Formula	System	Method	Remark	Result
bare Ru(0001)	reaction MeSO3H → CH3O3S* + H* (by C-H scission; MeSO3H = methanesulfonic acid), 1.01 nm² cell	RPBE//r2SCAN+rVV10	r2SCAN+rVV10 missed its lab check on barriers; a lower, reacted state exists	activation barrier (from the adsorbed state) 0.87 eV
clean (100) surface of TiN	reaction Ru(EtCp)(NC4H4) → Ru(NC4H4)* + EtCp* (Ru(EtCp)(NC4H4) = (ethylcyclopentadienyl)(pyrrolyl)ruthenium), 1.16 nm² cell	rev-vdW-DF2//r2SCAN+rVV10	r2SCAN+rVV10 missed its lab check on barriers; crowded by its periodic images	transition-state energy (relative to the separated reactants) 0.23 eV; largest barrier from a minimum on the path itself 2.54 eV
wurtzite CoO(0001) with 5.7 bridging OH per nm² (a model of cobalt's native oxide)	tetrakis(dimethylamido)hafnium adsorbed on a full inhibitor layer of butylphosphonic acid (bound by BuPO3H2 → PC4H10O3* + H*; 2.8 per nm²), 1.40 nm² cell	transition-state theory on rev-vdW-DF2//r2SCAN+rVV10	not checked against measurements; this method nearly closes the oxide's gap; with estimated vibrations	Arrhenius activation energy of molecular desorption (250 °C) 0.75 eV; log10 of the rate constant of molecular desorption in s⁻¹ (150 °C) 10.1; log10 of the rate constant of molecular desorption in s⁻¹ (250 °C) 11.9; log10 of the rate constant of molecular desorption in s⁻¹ (350 °C) 13.0
amorphous Si₃N₄ with 4.3 × 10¹⁴ F/cm² and 4.3 × 10¹⁴ NH/cm²	bis(ethylbenzene)molybdenum adsorbed, 1.16 nm² cell	transition-state theory on optB88-vdW//r2SCAN+rVV10	not checked against measurements; a structure isn't fully relaxed; crowded by its periodic images; one patch of a glass that a learned potential made; the slab has a lower form	Arrhenius activation energy of molecular desorption (250 °C) 1.09 eV; log10 of the rate constant of molecular desorption in s⁻¹ (150 °C) 4.9; log10 of the rate constant of molecular desorption in s⁻¹ (250 °C) 7.4; log10 of the rate constant of molecular desorption in s⁻¹ (350 °C) 9.1; log10 of the rate constant of molecular desorption in s⁻¹ (450 °C) 10.3
amorphous SiO2 with 4.1 OH per nm²	hydridodimethylaluminium adsorbed, 1.45 nm² cell	r2SCAN+rVV10	not checked against measurements; one patch of a glass that a learned potential made; the slab has a lower form	molecular adsorption energy (negative if bound) -1.38 eV
hydroxylated monoclinic ZrO₂(-111) facet bearing 4.5 bridging OH groups per square nanometer	reaction O-H* + Ru(C6H6)(chd) → O-Ru(C6H6)(chd·H)* (Ru(C6H6)(chd) = (benzene)(1,3-cyclohexadiene)ruthenium), 1.33 nm² cell, gas at 10 Pa	transition-state theory on ωB97M-V//r2SCAN+rVV10	r2SCAN+rVV10 missed its lab check on sticking probabilities; a lower path may exist; the saddle may be that of another motion; with estimated vibrations	Arrhenius activation energy of the reaction from the adsorbed state (250 °C) 1.22 eV; log10 of the rate constant of the reaction from the adsorbed state in s⁻¹ (250 °C) 0.3; log10 of the reverse rate constant in s⁻¹ (250 °C) 10.9; log10 of the forward rate per site in s⁻¹, ignoring the reverse reaction (250 °C) -4.1
clean Cu(111)	reaction [C6H5FN]* + HfCl4 → Cl* + [C6H5FN]HfCl3 at a full inhibitor layer of FC6H4NH2 (bound by FC6H4NH2 → C6H5NF* + ½ H2; 5.4 per nm²), less one molecule per cell,, 1.48 nm² cell	rev-vdW-DF2//r2SCAN+rVV10	not checked against measurements; a lower path may exist; from a constrained structure, not a true saddle; the top may be a constrained point on the way into the layer	transition-state energy (relative to the separated reactants) 1.18 eV
clean W(110)	reaction [C4H9S]* + TaCl5 → Cl* + [C4H9S]TaCl4 at a full inhibitor layer of butanethiol (bound by BuSH → C4H9S* + ½ H2; 6.1 per nm²), 1.48 nm² cell	optB88-vdW//r2SCAN+rVV10	not checked against measurements; from a constrained structure, not a true saddle	transition-state energy (relative to the separated reactants) 3.12 eV; activation barrier (from the adsorbed state) 3.91 eV